According to r²SCAN, Cu diffusion along the Σ13 (31-40)[0001] symmetric tilt grain boundary in hcp Ru (remark: this method missed its lab check) has an energy of the substitutional Cu above the most stable state of Cu there of 0.00 eV, an energy of the pair of substitutional Cu and a vacancy on Ru sites above the most stable state of Cu there of 1.16 eV and an energy of the Cu interstitial or interstitialcy above the most stable state of Cu there of 1.47 eV.

At the B3LYP-D4/C-PCM level, the first transition state in the aqueous oxidation of the Ge-Ge bond of Ge(GeH3)(OH)F-GeH3 (a cluster model of germanium) by HO2⁻ (3 further explicit waters, etchant at 1 mol/L, multistep oxidation; at this point: Ge-O forms) shows a Ge-Ge distance (bond to the leaving group) of 2.451 Å, a magnitude of the imaginary frequency of 48 cm-1, a Ge-O distance (forming bond) of 3.374 Å and an angle between the forming bond and the bond to the leaving group of 76 degrees.

At the r²SCAN level, an O atom (bonded to 2 In and 2 Zn; 2.63 Å from the defect) at an O vacancy holding two H (charge 0; as two H on metals; the missing O was bonded to 3 In and 1 Zn; nearest metals In at 2.0 Å, In at 2.1 Å, Zn at 2.5 Å, In at 2.6 Å and Zn at 3.2 Å) in amorphous oxide with a metal composition of In:Ga:Zn = 2:1:3 (remark: such values missed their lab check; a learned potential made the glass) shows a quadrupole coupling C_Q of ¹⁷O of -2.85 MHz and a field-gradient asymmetry η of 0.79.

According to r²SCAN, an N vacancy with added H and F near the interface of Si3N4 on the polar faces of GaN (1.4 Å into the GaN from interface 1, the Ga face, (0001), of GaN against Si3N4) (remark: one site in one model; the same calculation in HSE06 missed its lab check) has a transition level above valence band of GaN (+3/+1) of 1.44 eV.